When the (010) surface of SrTa2O6 (Pnma) is calculated with r2SCAN, the surface energy σ is 1.06 J/m2.
We ran r2SCAN+rVV10 on the (10-14) surface of NaLiSn2Br3Cl3 (R3) and found that its surface energy σ is 0.22 J/m2.
We ran r2SCAN+rVV10 on an As2K2Na2Zn(11-20) slab (R-3m) and found that its surface energy σ is 0.40 J/m2.
When the (100) surface of AlRe3O12 (Ia-3) is calculated with r2SCAN (remark: may be polar), the surface energy σ is 0.38 J/m2.
We ran r2SCAN+rVV10 on a BrCdCl(01-18) slab (R3m) and found that its surface energy σ is 0.25 J/m2.
When the (111) surface of ZnS (Pa-3) is calculated with r2SCAN, the surface energy σ is 0.38 J/m2.
We ran r2SCAN on a Ga2Ho(11-22) slab (P6/mmm) and found that its surface energy σ is 1.28 J/m2.
We ran r2SCAN on the (001) surface of Ca2Al3Si5 (Pm) and found that its surface energy σ is 0.78 J/m2.
When a BaO3Si(11-1) slab (C2/c) is calculated with r2SCAN, the surface energy σ is 0.62 J/m2.
We ran r2SCAN on an InPTe3Zn3(11-23) slab (R3m) and found that its surface energy σ is 0.53 J/m2.
When a RhSi2Y(131) slab (Cmcm) is calculated with r2SCAN+rVV10, the surface energy σ is 1.54 J/m2.
We ran r2SCAN on a CSi2(301) slab (P43212) and found that its surface energy σ is 1.72 J/m2.